{"compound": "xenotime YPO₄", "method": "LDA", "remark": "the highest polar mode's", "TO phonon frequency at Γ [cm-1]": 1061}
{"compound": "diamond (C)", "method": "B3LYP", "TO phonon frequency at Γ [cm-1]": 1339, "ωLO(Γ) [cm-1]": 1339, "observed": "zone-centre TO phonon 1332 cm⁻¹ (diamond, first-order Raman shift), zone-centre LO phonon 39.9 THz, or 1330 cm⁻¹ (diamond, 300 K, degenerate TO/LO mode, Raman spectroscopy)"}